formula, symmetry, system, theory, remark, result
NaLiCuF6(11-20) surface, P312, d_slab = 5.0 Å, r2SCAN+D3(BJ)-ATM, -, net magnetic moment 0.1 μB per atom
ordered HfS0.25Se1.75, Pm, "Zr on the Hf site (ZrHf) (site 3 of 4), substitution level 1/8", HSE06+D3(BJ), -, computed widest gap near the Fermi level 1.147 eV; computed gap between filled and empty levels 1.147 eV
Sc4In2AlN7, Cm, "neutral vacant Sc site (VSc) (site 1 of 4), supercell of 42 atoms", LDA, doubtful, net spin moment of the cell 0.992 μB
Na2Li3SbO5, Cm, -, RPA@r2SCAN, -, energy of mixing from Li5SbO5 and Na5SbO5 in the C2/m structure 51.82 meV/atom
HgZn2SSe2(010) surface, Cm, d_slab = 6.0 Å, WC, -, electron affinity 3.8 eV
Y3IrCuNiAl3, P-6, -, LDA, -, density of states within about 0.4 eV of the Fermi level 0.784 states/eV per atom
Mg3PdAl3Ge2, P-62m, "(10-10) surface, 11.7 Å film", LDA, -, density of states within about 0.2 eV of the Fermi level 0.307 states/eV per atom
Ga2AlAs3, Cc, -, r²SCAN, -, mean electron effective mass 0.17 electron masses